Simulation summary

Compound	Case	Method	Remark	Combined adsorption energy E_ads of both molecules in the pre-reaction complex (negative if favourable) [eV]
α-cristobalite SiO2(101) slab terminated by 4.9 single Si–OH groups per nm² of surface	etch step (*O)3TiF + HF(g) + H2O(g) → (*O)2TiF2···*OH + H2O(g) (HF adding across the Ti-O back bond, with H2O as the proton's relay; Ti in place of the reacting Si atom), periodic slab with a lateral area of 1.63 nm²	RPBE//r²SCAN+rVV10	not checked against measurements; a lower adsorbed state, with the proton already passed, may exist	-0.70